Computed values

ordered Ba$_{0.5}$Sr$_{1.5}$MgAs$_{1.5}$P$_{0.5}$ (No. 8)
functional: mBEEF
cell volume per atom: 29.5 Å³/atom